crystal & symmetry & case & functional & remark & result & experimental value \\
\hline
wurtzite GaSb & - & - & DFT-r2SCAN & - & shear modulus (Hill average) 34.32 GPa; Young's modulus (Hill average) 84.78 GPa; energy relative to the zinc blende structure 13.62 meV/atom; Poisson's ratio (Hill average) 0.235; Vickers hardness (empirical estimate) 5.182 GPa & GaSb (F-43m): Young's modulus = 85 GPa (polycrystal, 298 K), microindentation hardness = 4.48 GPa; GaSb (phase not stated): shear modulus = 34.2 GPa (isotropic average); GaSb (sphalerite, F-43m): Poisson's ratio = 0.3 \\
O₃TiZn & #36 & - & SevenNet-0+D3(BJ) (machine-learned potential) & without LO-TO splitting & top optical phonon 736 cm⁻¹ & - \\
Bi₂O₇Sc₂Sr & #155 & - & DFT-r2SCAN & - & density 5.225 g/cm³; mean distance to the nearest neighbour 2.039 Å; lattice constant a 5.737 Å; mean distance from the Sc site to its 4 nearest neighbours 1.978 Å & - \\
ordered Ge₀.₄Sn₀.₆ & #160 & +4.5% biaxial strain in (0001), no Poisson relaxation & DFT (LDA) & - & energy relative to the unstrained cell 41.57 meV/atom; mean in-plane stress, positive in tension 4.732 GPa & - \\
InRu₂Sn & #123 & - & DFT-PBEsol & - & resistivity at 300 K 6.6 μΩ cm & - \\
Sn3Ge & C2/m & - & HISS & - & density of states within about 0.4 eV of the Fermi level 0.042 states/eV per atom & - \\
Al₂CuMo & #123 & - & MS-B86bl & - & volume 14.2 Å³ per atom & - \\
Bi₆CaIn₃Sr₂ & #12 & strained +3% in shear between [001] and [010] & DFT-PBEsol & - & density of states within about 0.4 eV of the Fermi level 0.459 states/eV per atom; energy relative to the unstrained cell 1.417 meV/atom; shear stress 0.471 GPa & - \\
Al₅CoNbTi & #123 & - & DFT (LDA) & - & density of states within about 0.2 eV of the Fermi level 0.692 states/eV per atom & - \\
ordered Mg₀.₅Hg₀.₅Te & #115 & +0.5% (001) biaxial strain & DFT-HSE06 & - & lowest optical phonon at the zone centre (negative if imaginary) 35.21 cm⁻¹ & - \\
H₂HfSe & #166 & -1% (0001) biaxial strain & DD-r2SCANH & - & calculated band gap 1.38 eV & - \\
IO₆PtRb & #149 & -0.8% (112̄0) biaxial strain & PET-OMat-S (machine-learned potential) & - & volume 17.0 Å³ per atom & - \\
Ba2BiNbO6 & R-3 & -2% biaxial strain in the (0001) plane & DFT-PBEsol & without LO-TO splitting & top optical phonon 763 cm⁻¹ & - \\
AlB₂Ga₂P₅ & #160 & - & DFT-r2SCAN & - & energy of formation -0.31 eV per atom & - \\
Cd₄Se₅Sn & #82 & - & DFT-HSE06 & - & calculated smallest direct gap 2.126 eV & - \\
HfN₂Zn & #166 & - & DFT-PBEsol & - & elastic constant C13 104.0 GPa; elastic constant C33 326.7 GPa; elastic constant C44 21.30 GPa; Poisson's ratio (Hill average) 0.385 & - \\
Ru2Al3 & I4/mmm & +1.12% shear strain between [100] and [001] & r2SCAN+rVV10 & - & density of states within about 0.2 eV of the Fermi level 0.249 states/eV per atom & - \\
AlBi₂O₆Sc & #146 & +1.5% (0001) biaxial strain & r2SCAN+D3(BJ) & - & energy relative to the unstrained cell 5.685 meV/atom; mean in-plane stress, positive in tension 4.855 GPa & - \\
In₂SSe₂ & #44 & - & DFT-PBEsol & without LO-TO splitting & top optical phonon 331 cm⁻¹ & - \\
AgCuZn₄ & #12 & - & DFT-PBEsol & - & volume 13.8 Å³ per atom & - \\
beta-O₃Te & - & uniaxial strain ε = +2% along [0001] & M06-SX & - & calculated smallest direct gap 3.252 eV & - \\
Ga₂InP₃ & #119 & +3% biaxial strain in (001), no Poisson relaxation & PET-OMat-S (machine-learned potential) & - & energy relative to the unstrained cell 18.30 meV/atom; mean in-plane stress, positive in tension 4.051 GPa & - \\
Ni2As & P4/nmm & on the lattice of Cu2As & DFT-r2SCAN & - & calculated band gap 0.00 eV & - \\
ordered Cs₀.₅Li₀.₅S & #44 & - & GAM & - & volume 37.9 Å³ per atom & - \\
AgF₅Fr & #12 & - & PET-MAD-S 1.6 (machine-learned potential) & - & volume 18.4 Å³ per atom & - \\
CdHg₆S₇ & #160 & - & HISS & - & mean electron mass 0.09 electron masses & - \\
YPd4CuGa2 & P4/mmm & - & HISS+SOC & - & calculated band gap 0.00 eV & - \\
ordered Mg₀.₅Zn₀.₅O & #115 & P = 3 GPa & DFT-PBEsol & - & volume 11.6 Å³ per atom & - \\
As₅B₃GaIn & #8 & - & DFT-r2SCAN & - & energy of formation -0.02 eV per atom & - \\
L12 HfPt3 & Pm-3m & -2.25% biaxial strain in the (001) plane & DFT-r2SCAN & - & calculated band gap 0.00 eV & - \\
N₂NbTi₂W & #99 & - & r2SCAN+SOC & - & density of states within about 0.2 eV of the Fermi level 0.852 states/eV per atom & - \\
Ir₄LaSr & #216 & - & DFT-PBEsol & - & density 14.82 g/cm³; mean distance to the nearest neighbour 2.856 Å; lattice constant a 7.641 Å; mean distance from the La site to its 16 nearest neighbours 3.203 Å & - \\